Computed values

Q: What does PBEsol give for Si: silicon with 1 Ga added and 3 Si removed, structure bd677c?
A: The energy relative to the initial configuration is 0.27 eV.

Task: estimate the r²SCAN result for HfO2: polar orthorhombic HfO2 with 2 La and 2 H added, and 2 Hf and 1 O removed, in charge state −2, structure aad345.
Answer: energy relative to the initial configuration -0.76 eV

Q: What does PBEsol give for SiO2: α-quartz with 3 C added, structure 6b2c42?
A: The energy relative to the initial configuration is -6.41 eV.

Q: What does r²SCAN give for SiC: 4H-SiC with 2 O and 1 H added, structure f9aa19?
A: The energy relative to the initial configuration is -4.54 eV.